crystal  space group  case  theory  remark  result
interstitial H near the interface of a-SiO2 on a-InGaZnO4 (interface model 2)  -  within amorphous InGaZnO4, 3.1 Å off interface 1, attached to 1 O in charge state q = +1, to 1 Zn in charge state q = -1  DFT-HSE06  one site in one model  total spin moment in charge state +1 0.00 μB; closest-neighbor bond length of the H atom, to O, charge state +1 1.019 Å; IAO atomic charge of H for the defect in charge state +1 0.35 e
the aqueous cleavage of the Si-O bond of Si(OH)3-OAl(OH)2(H2O) (a cluster model of a silicate of Al) by water (helped by H3PO4)  -  3 further explicit waters, etchant at 1 mol/L, associative path  ωB97M-V/SMD//B3LYP-D4  this method missed its lab check; includes the metal's uptake of water; the metal may hold too few waters; forms with a further bridge, which can be much lower, were left out  Eel(INT3, adduct) − Eel(separated reactants) -31.5 kJ mol⁻¹; electronic energy ΔE of transition state 4 (Si–O bond rupture) referenced to the free reactants -26.2 kJ mol⁻¹; E_elec(PC) rel. to isolated reactants -57.2 kJ mol⁻¹
clean Si(111)-2×2 with adatoms  -  reaction Ga(CH3)3(g) → Ga(CH3)2* + CH3* (dissociative adsorption; Ga(CH3)2 goes to the Si rest atom and CH3 to the Si adatom) at an adatom and the nearest rest atom (bare Si and bare Si), 1.54 nm² supercell  r2SCAN+rVV10  not checked against measurements  adsorption energy E_ads of the reactant (negative = exothermic) -1.06 eV; reaction energy relative to the separated reactants -2.57 eV
hcp Ti  -  silver–vacancy pair, in the lowest-energy configuration along its migration path  DFT-PBEsol  a rival form or path lies close; this method missed its lab check  V_rel -7.3 Å^3
gas-phase reaction Si(hmds)(OMe)3 → Si(OMe)3 + hmds  -  hmds: bis(trimethylsilyl)amido  a collision-limit estimate on PBE0-D3(BJ)  not checked against measurements  log10 of an upper bound on the high-pressure rate constant in s⁻¹ at 200 °C -31.7; log10 of an upper bound on the high-pressure rate constant in s⁻¹ at 300 °C -22.4; log10 of an upper bound on the high-pressure rate constant in s⁻¹ at 400 °C -15.8
Li2MgIn  Fm-3m  averaged over orientations, single crystal with fully diffuse surfaces  r2SCAN + SOC + a Boltzmann size-effect model  not checked against measurements; its bulk resistivity comes from a calculation that missed its lab check  ρ(295 K) of a square wire, w = h = 5 nm 32.4 μΩ cm; ρ(295 K) of a square wire, w = h = 10 nm 20.6 μΩ cm; ρ(295 K) of a square wire, w = h = 20 nm 14.6 μΩ cm; ρ(295 K) of a square wire, w = h = 50 nm 11.1 μΩ cm
porous OSG (SiCOH) network of composition Si27C18O45H54 with three Si atoms for every two methyl groups  -  reaction Si-O + HF → Si-F + H-O of one molecule with one Si-O bond, at one Si–O–Si linkage of 136°, 1.62 Å breaking bond selected for a low-energy saddle point, target Si bonded to 3 O and 1 C, leaving O to 2 Si  r2SCAN+rVV10  the glass is a bond-switching model  zero-point energy correction to the pre-reaction complex energy (relative to the free gas and the empty glass) 0.07 eV; ZPE-corrected minus uncorrected reaction energy (both measured from the free gas and the empty glass) 0.09 eV
the reaction Rh(CH3CH(CH2)CH3)F* → Rh(CH3CH(CH2)CH3)* + F* on Al/Rh-terminated RhAl(110)  -  -  optB88-vdW//rev-vdW-DF2  this method puts whole depositions too far uphill  reaction energy for separately adsorbed reactants and products -0.34 eV
amorphous InGaZnO4  -  reaction Zn-O + HF → Zn-F + H-O of one molecule with one Zn-O bond, at one 1.99 Å bond picked for a low product, with the attacked Zn bonded to 4 O, and the leaving O to 1 Ga, 1 Zn and 1 In at angles of 100° and 116° to the bond  PBE0-D3(BJ) on r2SCAN+rVV10 geometries  a learned potential made the glass; the molecule falls apart with no barrier  calculated supercell band gap at Γ in the product state 3.46 eV
amorphous indium-gallium oxide (3:1 In:Ga)  -  O atom (of a hydroxyl; neighbours In at 2.22 Å (which has 6 O), In at 2.26 Å (6 O), In at 2.60 Å (7 O); H at 0.975 Å; 0.97 Å from the defect) at interstitial H (charge +1; as a hydroxyl; nearest metals In at 2.6 Å, In at 2.7 Å, In at 2.8 Å, Ga at 2.9 Å and In at 3.5 Å), 1 eV line broadening, absolute energy scale set by the measured peak of ZnO  r2SCAN with half a core hole  not checked against measurements; a learned potential made the glass  O K-edge XAS peak cross-section (1st of 2 peaks) 0.93 Mb; O K-edge absorption cross section at the 2nd of 2 peaks 1.33 Mb
aqueous [Sn(C6H5N3)(OH)(H2O)2]⁺  -  seesaw, singlet, ligand bound by 1 ring N, protonated at ring N; ligand, in any protonation state: benzotriazole  ωB97M-V/SMD//B3LYP-D4 with 12 explicit outer waters  -  total intrinsic atomic orbital (IAO) charge on the outer waters 0.12 e
polar orthorhombic Hf0.5Zr0.5O2 whose cation sites are 3.12% La and 3.12% Sc, with 1.56% of the O sites vacant to compensate  -  0 GPa, Hf15Zr15LaScO63 quasirandom supercell, single configuration  DFT-HSE06  not checked against measurements  VRH bulk modulus 204 GPa; G_VRH 105 GPa
Nb3Ni2Si  Fd-3m  r2SCAN structure  HSE06 + Boltzmann transport with a constant mean free path  the same calculation in r2SCAN missed its lab check; may not be converged  ordinary RH (295 K, B → 0) -5.43 ×10⁻¹⁰ m³/C
GaN  P63mc  shear displacement of 1/3[-12-10] across the (10-10) slip plane, 1.82 Å between the planes across the cut, both in-plane directions elongated by 2%  DFT-r2SCAN  -  magnitude of the slip vector 3.247 Å
the gas-phase dissociation IrO2Br2⁻ → IrOBr2⁻ + O  -  -  ωB97M-V//ωB97X-D3(BJ)  not checked against measurements; unsure, as CCSD(T) disagrees  ΔE of dissociation at 0 K 4.28 eV
[Ce(NH2O)(H2O)6]2+ cation in aqueous media  -  distorted dodecahedral, doublet, ligand bound by 1 O on N and 1 amine N; ligand, in any protonation state: hydroxylamine  ωB97M-V/SMD//B3LYP-D4 with no outer waters  -  partial charge on Ce from IAO population analysis 1.42 e; IAO fragment charge of the NH2O ligand -0.36 e; average IAO charge per water ligand 0.16 e; IAO charge on the most positive H 0.428 e; Ce atomic spin density 1.01
amorphous HfO2 with 6.7 OH/nm²  -  reaction CH3O3S* + H* → MeSO3H at a full inhibitor layer of methanesulfonic acid (bound by MeSO3H + OH* → CH3SO3* + H2O; 4.2 per nm²), 1.19 nm² supercell  r2SCAN+rVV10  one patch of a glass that a learned potential made  lower limit on the imaginary-mode wavenumber at the TS 248 cm⁻¹; ZPE correction to the barrier -0.04 eV
the first intermediate in the aqueous cleavage of the Si-O bond of Si(OSiH3)2(OH)-OSiH3 (a cluster model of SiO2) by NH3  -  3 further explicit waters, etchant at 1 mol/L, associative path; at this point: adduct  ωB97M-V/SMD//B3LYP-D4  -  Wiberg index of the scissile Si–O bond to the leaving group 0.67; IAO partial charge of the central Si 1.84 e; leaving O atom charge (IAO) -1.02 e; Si–N Wiberg index for the newly created bond 0.41
NH2/NH-terminated β-Si3N4(0001) with 6.0 NH2 nm⁻² and 6.0 NH nm⁻²  -  N atom (in Cl3H3MoN2; bonded to 2 H and N; accepting an H bond from N, donating an H bond to Cl) of the adsorbed product of the step N-MoCl4* + N2H4 → N-MoCl3(NHNH2)* + HCl (earlier: MoCl5 binds at N-H and loses Cl as HCl), 0.67 nm⁻² coverage  r2SCAN ΔSCF on r2SCAN+rVV10 geometries  not checked against measurements; the product may have lower forms  N 1s core-level shift (CLS) from the line of N with bonds to 2 H and to N in gas-phase N2H4 -2.66 eV; initial-state N 1s binding energy shift with respect to N bound to 2 H and another N in gaseous N2H4 -0.58 eV; final-state contribution to the N 1s core-level shift relative to N bonded to 2 H and N in gas-phase N2H4 -2.08 eV
amorphous Ta2O5 (4.7 OH per nm²) with Ru(EtCp)2 chemisorbed at a surface O-H site as O-Ru(EtCp)* after loss of one ethylcyclopentadiene molecule  -  reaction Ru(EtCp)* + H2 → RuH(EtCp)* + H* (with that H on an atom that held the fragment), 10 Pa gas pressure, 1.27 nm² cell  transition-state theory on HSE06-D3(BJ)//r2SCAN+rVV10  not checked against measurements; one patch of a glass that a learned potential made; the slab has a lower form  log10(k_rev/s⁻¹) at 250 °C 8.6
bare (111)-oriented copper surface  -  Al atom (bonded to 3 F, and to Cu of the surface) of intact adsorbed AlF3, 1.14 nm⁻² coverage  PBEsol ΔSCF on r2SCAN+rVV10 geometries  its lab check passed, but had no case like this; its calibration, in a metal, may not carry over  BE(Al 2p3/2) relative to the Fermi edge with single-line experimental calibration 73.32 eV
free-standing α-PbO2-type (Pbcn) GeO2(110) slab with 3 cation layers  -  Miller indices referred to a 4.3 × 5.3 × 4.8 Å cell, clean surface  one-shot HSE06 on r2SCAN+rVV10 orbitals and geometries  not checked against measurements  surface formation energy (mean of both faces) 1.28 J m⁻²; ΔE vs. bulk rutile (P42/mnm) 549.0 meV per cation; E_rel of the parent bulk (ref. bulk rutile, P42/mnm) 115 meV per cation
an O vacancy near the interface of amorphous HfO2 on amorphous InGaZnO4  -  6.4 Å into the amorphous InGaZnO4 from interface 1, at a site bonded to 1 Ga + 2 In + 1 Zn  HISS  one site in one model; shallow levels aren't counted; the defect moves or rebonds away from this site; a lower structure may be missing  stable defect charge from VBM to CBM of amorphous InGaZnO4 2 e
dried amorphous SiO2 substrate with exposed, strained silicon sites and 1.4 × 10¹⁴ free OH groups per cm²  -  surface O atom (bonded to Si, and to Zr of the adsorbate; 0.8 Å below the adsorbate-free surface's top heavy atom) beside reacted ZrCl4 (split into Cl3Zr (on O) and Cl (on Si)), 0.69 nm⁻² coverage  PBEsol ΔSCF on r2SCAN+rVV10 geometries  its lab check passed, but had no case like this; one small patch, and a learned potential made the glass; the surface is metastable, as it has a lower form; other products may be lower  oxygen 1s ionisation energy referred to the adsorbate-free surface's vacuum level after calibration against a single measured line 537.47 eV; O 1s relative binding energy (substrate line set to zero) -0.71 eV
bond scission in adsorbed Si(CH3)3(N(CH3)2) yielding the adsorbates Si(CH3)3 and N(CH3)2 on the Mo(110) facet  -  -  harmonic transition-state theory on RPBE//rev-vdW-DF2  a lower path, on which other bonds change too, may exist; only an estimate, as no saddle converged  base-10 logarithm of the per-site reverse rate constant in s⁻¹ at 300 °C and unit coverages -6.2; log10 of the reactive sticking coefficient at 300 °C -20.8
amorphous In-Ga-Zn oxide (In:Ga:Zn = 3:1:2)  -  Zn atom (neighbours O at 1.99, 2.06, 2.09 and 2.44 Å; H at 1.71 Å; nearest metal Zn at 2.85 Å; 1.71 Å from the defect) at interstitial H (charge -1; as H on metal; nearest metals Zn at 1.7 Å, In at 1.9 Å, In at 2.8 Å, Zn at 3.0 Å and Zn at 3.2 Å)  HSE06 ΔSCF on r2SCAN geometries  not checked against measurements; a learned potential made the glass; usually not the lowest form at this charge; includes a lasting rearrangement of the glass; without the cell's charged background, about 0.2 eV higher per unit of positive charge  Zn 2p core-level binding energy shift relative to the Zn average in the defect-free film 0.55 eV
N(CH3)2* on Al/Sc-terminated Al3Sc(111)  -  surface cell area 1.16 nm²  RPBE//rev-vdW-DF2  not checked against measurements  integral formation energy per adsorbate at 0.9 nm⁻² coverage, vs. CH4(g), NH3(g) and H2(g) 2.19 eV; integral formation energy per adsorbate at 1.7 nm⁻² coverage, vs. CH4(g), NH3(g) and H2(g) 2.19 eV; integral formation energy per adsorbate at 2.6 nm⁻² coverage, vs. CH4(g), NH3(g) and H2(g) 2.24 eV; integral formation energy per adsorbate at 3.4 nm⁻² coverage, vs. CH4(g), NH3(g) and H2(g) 2.26 eV; integral formation energy per adsorbate at 4.3 nm⁻² coverage, vs. CH4(g), NH3(g) and H2(g) 2.51 eV; integral formation energy per adsorbate at 5.2 nm⁻² coverage, vs. CH4(g), NH3(g) and H2(g) 2.63 eV
AlN  F-43m  intrinsic stacking fault on (111)  LDA on r2SCAN geometries  -  fault-induced potential step ΔV (electron potential energy), crossing towards the cation face 0.485 eV
cubic BAs  -  lanthanum replacing boron  DD-RSH-CAM  not converged with the cell's size  emission FWHM at 300 K for electron capture in charge state +1 0.23 eV
bare, unpassivated (110) NiAl  -  I atom (bonded to Ti, and to Ni of the surface; one of 2 alike) of intact adsorbed TiI4, 1.08 nm⁻² coverage  r2SCAN on r2SCAN+rVV10 geometries  at best metastable, as a reacted form is lower  ground-state partial charge on I from Bader analysis -0.49 e; Bader charge of I with the core hole (hole charge included) -0.06 e; extra electrons in the adsorbate's Bader volumes with the core hole relative to the ground state (overestimate of charge transfer) 0.69
gas-phase reaction Al(vinyl)Cl2 → AlHCl2 + C2H2  -  -  transition-state theory on PBE0-D3(BJ)  not checked against measurements; the saddle lies below the separated products  log10 of the high-pressure-limit rate constant in s⁻¹ at 200 °C -10.3; log10 of the high-pressure-limit rate constant in s⁻¹ at 300 °C -6.1; log10 of the high-pressure-limit rate constant in s⁻¹ at 400 °C -3.2
non-crystalline In–Ga–Zn oxide with [In]:[Ga]:[Zn] = 5:1:3  -  O atom (bonded to 3 In and 1 Zn at 1.93 to 2.26 Å), non-defective cell, melt-quench realization 2  r2SCAN with semicore states  such values missed their lab check; a learned potential made the glass  C_Q(¹⁷O) 2.24 MHz